Task: estimate the r2SCAN+rVV10 result for the etch step (*Si)2(*SiH)SiF + HF(g) + H2O(g) → (*Si)(*SiH)SiF2 + *SiH + H2O(g) (HF breaking the Si-Si back bond, with H2O as the proton's relay; doped with As; As in place of a subsurface Si, two bonds from the site) on Si(100)-2×1 with the dangling bond of every dimer atom saturated by one H (simulation cell of 1.18 nm²) (remark: a state is metallic, and so sensitive to the k-mesh; for very heavy doping, and the dopant's effect is uncertain by about 0.1 eV).
Answer: length of the newly formed Si–F bond in the product 1.60 Å and length of the newly formed Si–H bond in the product 1.49 Å